1. Ga6PdLa (P4/mmm), r2SCAN-relaxed structure: r²SCAN + Boltzmann transport with a constant mean free path (remark: not checked against measurements) orbital contribution to the transverse MR ratio (3-axis avg., B·λ = 100 T·nm) 4.3 %, orbital contribution to the transverse MR ratio (3-axis avg., B·λ = 1000 T·nm) 88 %, orbital contribution to the longitudinal magnetoresistance at Bλ = 100 T nm, averaged over x, y and z 2.1 %, orbital contribution to the longitudinal magnetoresistance at Bλ = 1000 T nm, averaged over x, y and z 27 %
2. zinc blende GaAs (F-43m), phosphorus-on-gallium substitution, N_defect = 1e20 cm^-3, charge state +2, free-carrier scattering omitted: r²SCAN + T-matrix and Boltzmann transport (remark: this method missed its lab check on dopants that give free carriers; the defect's scattering is probably a little low) lattice contribution to the thermal conductivity at 200 K 48.1 W/m-K, lattice contribution to the thermal conductivity at 400 K 24.5 W/m-K, lattice contribution to the thermal conductivity at 600 K 16.3 W/m-K